According to r²SCAN, the point defect W(Y) in AlB2-type yttrium diboride (P6/mmm) (1 in 18) has a DOS within ~0.4 eV of EF of 0.268 states/eV per atom.
According to r²SCAN, the point defect V(As)⁰ (site 3 of 3) in As4 Co3 La2 Pt1 (P-4m2) (30-atom cell) has an average outward displacement of the defect's nearest neighbors of -0.151 Å and a maximum host-atom displacement Δr_max of 0.314 Å.